First-principles data

Within HSE06+D3, (NO2)8(PBrF5)(PF6)7 (Amm2) is found to have a mean atomic volume of 13.1 A^3/atom.

Ca5Y4Ge10 (Cmmm) was studied in r²SCAN, where its mean atomic volume equals 23.4 A^3/atom.

Within the study of adsorption in BEEF-vdW (on RPBE's structures), the (111) surface of half-Heusler MgPtSn (slab: large) is found to have a standard deviation of the oxygen adsorption energy over the BEEF-vdW ensemble of 0.75 eV, a standard deviation σ_BEEF of the binding energy of adsorbed CO of 0.19 eV and a σ_BEEF-vdW(ΔE_ads(O) − ΔE_ads(CO)) of 0.92 eV.

Within RPBE, the (0001) surface of intermetallic Pd3Cd (P6_3/mmc) is found to have an E_ads(O) from RPBE of 1.58 eV, an OH adsorption energy (RPBE) of 0.72 eV and a ΔE(*O) − ΔE(*OH) (GGA-RPBE) of 0.86 eV.

Y4Al2O9 (P21/c) was studied in DD-r2SCANH with spin-orbit coupling, where its calculated bandgap energy equals 7.45 eV.

Within r²SCAN, Li8Ca (I4/mmm) is found to have a mass density of 0.74 g/cm^3, a signed distance to the hull of all other phases (positive above) of 32 meV atom⁻¹, an E_coh per atom of 1.61 eV/atom and a total density of states (TDOS) at EF of 0.55 per eV per atom.

Within r²SCAN, LiNbO2 (P63/mmc) is found to have a modulus of elasticity in shear of 112 GPa and a Young's modulus of elasticity of 275 GPa.

LiTl3Ag2Mg2Hg2S10 (C222) was studied in r²SCAN, where its modulus of elasticity in shear equals 15 GPa and its Young's modulus of elasticity equals 42 GPa.

Y4Th3OsGe2Si10 (Pm) was studied in r²SCAN, where its modulus of elasticity in shear equals 49 GPa and its Young's modulus of elasticity equals 126 GPa.

Within r²SCAN, orthorhombic Fe3B (Pnma) is found to have a degree of elongation of the equilibrium particle shape of 1.02, a flatness of the equilibrium crystal shape of 1.02, a surface energy weighted by Wulff facet area fractions of 2.68 J/m², an energy of formation of a 5 nm nanocrystal of 0.046 eV/atom and a Wulff crystal sphericity of 0.97.

lanthanum iridium oxide (La2Ir2O7) (Fd-3m) was studied in r2SCANh, where its calculated min. direct gap equals 0.33 eV, its mass density equals 8.96 g/cm^3 and its signed distance to the hull of all other phases (positive above) equals 21 meV atom⁻¹.

A neutral Zr vacancy in Ba3SrZr2Nb2O12 (P-3) (Zr-rich) was studied in r²SCAN, where its energy of formation equals 2.16 eV.